Compound & Case & Theory & Remark & Result \\
\hline
non-crystalline 64SiO2-24ZnO-12TiO2 (mol%) & - & DFT (r2SCAN) & a learned potential made the glass & static relative permittivity 6.632 \\
amorphous HfO2 & electrons trapped by the film itself, mean over sites & hybrid DFT (HSE06) & this method missed its lab check; a learned potential made the glass; often inside a band & vertical trap level above the valence band edge for q = -1 → -2 5.87 eV; vertical charge transition level below the CBM, charge -1 to -2 -0.23 eV \\
amorphous Co37Fe30P22Nb11 & - & DFT (r2SCAN) & a learned potential made the glass & mass density 7.68 g/cm³ \\
amorphous As39Se48Te13 & - & r2SCAN+rVV10 & a learned potential made the glass; this method failed its lab check; its conductivities tend to be low & Allen-Feldman thermal conductivity at 300 K 0.142 W/(m·K); Dth at 300 K 0.107 mm²/s \\
non-crystalline Al0.92Hf0.08O0.616N0.616 & - & r2SCAN+rVV10 & a learned potential made the glass; this method failed its lab check; its conductivities tend to be low & thermal conductivity at 600 K from Allen-Feldman theory 1.62 W/(m·K) \\
non-crystalline 25In2O3-36.2SnO2-23.8GeO2-15ZnO (mol%) & - & r2SCAN+rVV10 & a learned potential made the glass; this method failed its lab check; its conductivities tend to be low & thermal conductivity at 600 K from Allen-Feldman theory 0.833 W/(m·K) \\
non-crystalline W25O75 & F interstitial defect & hybrid DFT (HSE06) & this method failed its lab check; a learned potential made the glass & standard deviation of the (0/-1) charge transition level above the VBM across sites 0.24 eV \\
amorphous In59Sn41 oxide & - & r2SCAN+rVV10 & a learned potential made the glass & harmonic heat capacity at 500 K 0.424 J/(g K); harmonic heat capacity at 600 K 0.437 J/(g K) \\